First-principles data

With DFT (PBE), we obtain for Ti3Cr2N5 (space group R-3m) (remark: not the ground state) a unit cell dimension a of 2.997 angstrom and a unit-cell parameter c of 35.88 angstrom.

With DFT (PBE), we obtain for Ge3 N4 (space group P31c) a unit cell dimension a of 8.304 angstrom and a unit-cell parameter c of 6.006 angstrom. Measurements on it find a = 8.196, c = 5.93 Å (α).

With PBE+D3(BJ), we obtain for S3 Se1 Sn2 (space group C2/m) a unit cell dimension a of 24.31 angstrom, a b of 3.714 angstrom, a unit-cell parameter c of 6.421 angstrom and a β (conventional cell) of 105.2 °.

Calculations on Co1 Nb4 Si1 (space group P4/mcc) with DFT (PBEsol) yield a unit cell dimension a of 6.134 angstrom and a unit-cell parameter c of 4.962 angstrom.